CaPtIn2 [Cmcm], (1 7 0) face by DFT (r2SCAN) => WF 3.41 eV
Y3Au4Ga7 [C2/m], (20-1) surface by DFT (r2SCAN) => WF 4.15 eV
FeCo2 [I4/mmm], (1 0 2) face by DFT (r2SCAN) => WF 4.49 eV
NbVGeC [P63mc], (10-10) surface by DFT (r2SCAN) => WF 4.01 eV
Sc2Zr3N4 [P-3m1], (10-13) face by DFT (r2SCAN) => WF 2.74 eV
LaMg4Ag2 [P42/mnm], (3 0 1) face by DFT (r2SCAN) => WF 3.58 eV
Sc2TiN3 [I4/mmm], (0 0 1) face by DFT (r2SCAN) => WF 2.02 eV
Ca2Pt8Si [Amm2], (1 4 0) face by DFT (r2SCAN) => WF 4.66 eV